1. threefold-coordinated Si atom with one dangling bond and three N neighbours, near the interface between Si3N4 and the polar faces of GaN, 5.1 Å into the amorphous Si3N4 from interface 2, the N face, (000-1), of GaN against Si3N4, total charge 0, reaction: Si-H + HF → Si-F + H2: HISS (remark: one path at one site in one model; not checked against measurements) E_rel of the initial state (ref. charge-neutral passivated site alone and free HF) 0.14 eV, energy of the activated complex (ref. charge-neutral passivated site alone and free HF) 2.03 eV, EFS relative to isolated neutral passivated site + HF(g) 1.17 eV, reaction energy at infinite separation of reactants and products -1.16 eV
2. interfacial Si dangling bond (O₂Si back-bonds) at the Si(001)/SiO2 interface, structural model 2, 0.9 Å into the amorphous SiO2 from interface 1, total charge 0, reaction: Si-H + HF → Si-F + H2: r²SCAN+rVV10 (remark: one path at one site in one model; the reactants have a lower arrangement; not checked against measurements) E_rel of the initial state (ref. charge-neutral passivated site alone and free HF) -0.18 eV
3. unsaturated Ga bond with As_2O back-bonds near the interface of Al2O3 on cation-terminated In0.5Ga0.5As(001), 0.5 Å into the In0.5Ga0.5As from interface 2, the lower cation-terminated (001) face of In0.5Ga0.5As against Al2O3, total charge 0, reaction: Ga-H + HF → Ga-F + H2: r2SCAN meta-GGA (remark: one path at one site in one model; not checked against measurements) E_rel of the initial state (ref. charge-neutral passivated site alone and free HF) -0.42 eV, energy of the activated complex (ref. charge-neutral passivated site alone and free HF) -0.30 eV, EFS relative to isolated neutral passivated site + HF(g) -1.10 eV, reaction energy at infinite separation of reactants and products -1.22 eV
4. Si2N2O on Si(001), Si dangling bond (backed by three Si, a centre of the Pb family) near the interface, 0.8 Å into the Si from interface 1, total charge 0, reaction: Si-H + HF → Si-F + H2: HSE06 hybrid DFT (remark: one path at one site in one model; an end point may not be fully relaxed; the path dips below its start; not checked against measurements) E_rel of the initial state (ref. charge-neutral passivated site alone and free HF) 0.78 eV
5. Si4O5N2 on Si(001), Si dangling bond (backed by three Si, a model of the Pb1 centre) near the interface, 1.0 Å into the Si from interface 2, total charge 0, reaction: Si-H + HF → Si-F + H2: HSE06 hybrid DFT (remark: one path at one site in one model; not checked against measurements) E_rel of the initial state (ref. charge-neutral passivated site alone and free HF) 0.48 eV, energy of the activated complex (ref. charge-neutral passivated site alone and free HF) 1.90 eV, EFS relative to isolated neutral passivated site + HF(g) 0.07 eV, reaction energy at infinite separation of reactants and products -0.57 eV